Computed values

[MACE-MPA-0 (machine-learned potential)] CaCdSn6S8 (space group P-42m): atomic volume = 32.5 A^3/atom
[r2SCAN+rVV10] trigonal Cd3MgCu2O6 (space group P31m): formation energy = -1.17 eV atom⁻¹
[DFT-PBE] monoclinic CaMn2Ni (space group C2/m): lattice parameter a = 9.032 Å, b-axis length = 5.397 Å, cell length c = 8.853 Å, interaxial angle β in the conventional cell = 110.3 deg
[Stillinger-Weber (force field)] Cd4HgS5 (space group Cm): incompressibility = 62 GPa
[DFT-r2SCAN] monoclinic TaNb2N3 (space group P2/m): lattice parameter a = 5.414 Å, b-axis length = 3.109 Å, cell length c = 7.640 Å, mass per unit volume = 10.56 g cm⁻³, mean distance to the closest neighbouring atom = 2.173 Å, interaxial angle β in the conventional cell = 90.13 deg
[SevenNet-0 (machine-learned potential)] monoclinic TaNb3W4Mo4 (space group Cm), under uniaxial strain of -1.5% in the [100] direction: E(ε) − E(0) = 1.149 meV atom⁻¹, σ (uniaxial, tension positive) = -1.474 GPa
[DFT-PBEsol] cubic Au3In (space group Fm-3m) (remark: without LO-TO splitting): maximum zone-center phonon frequency (no LO-TO splitting) = 125 cm^-1
[MACE-MPA-0 (machine-learned potential)] hexagonal ZrTiInN (space group P-6m2), -2.25% biaxial strain in (0001), no Poisson relaxation: E(ε) − E(0) = 16.79 meV atom⁻¹, average of the two in-plane principal stresses (tension taken as positive) = -7.982 GPa